DFT results

PBEsol predicts that GB diffusion of F in bcc Mo (along the Σ5(210)[001] STGB) (remark: the same calculation in r2SCAN missed its lab check) has a barrier to interstitial diffusion of F along [001] of 0.47 eV and a barrier to interstitial diffusion of F along [1-20] of 1.73 eV.